Simulation summary

[optB88-vdW] Hf1 Sn2 Ti3 (Amm2, No. 38) (remark: doubtful: it includes the strain energy of another functional's geometry): formation energy referenced to the P63/mmc phases of Ti2Sn and Hf2Sn = 55.6 meV/atom